Computed values

Task: estimate the PET-OMAD-S (machine-learned potential) result for WVN in P2/m.
Answer: G_H 110.1 GPa, modulus of elasticity (Hill average) 291.6 GPa, Poisson's ratio (Hill) 0.324, longitudinal wave speed c_L in a polycrystal 5.818 km s⁻¹, polycrystalline transverse sound velocity 2.970 km s⁻¹ and Debye temperature from elastic constants 445.0 K

Task: estimate the PBEsol result for CdCsSb in P63/mmc.
Answer: G_H 14.34 GPa, modulus of elasticity (Hill average) 35.61 GPa, C11 61.78 GPa, C12 24.78 GPa, C13 7.54 GPa and C33 27.35 GPa